Computed values

| crystal | space group | theory | density [g/cm³] | energy above competing phases [meV/atom] | cohesive energy [eV/atom] |
|---|---|---|---|---|---|
| Mo1 O6 Rb1 Ta1 | Ima2 | DFT-r2SCAN | 5.33 | -10 | 6.08 |